DFT results

Within DFT (LDA), ordered Hf0.5Zr0.5MoGe (I4mm, No. 107) is found to have a density of states within about 0.2 eV of the Fermi level of 0.556 states/eV per atom.
Within vdW-DF3-opt1, hcp Fe (P63/mmc) is found to have a density of states within about 0.2 eV of the Fermi level of 1.174 states/eV per atom and a mean Fermi velocity of 3.722 10⁵ m/s.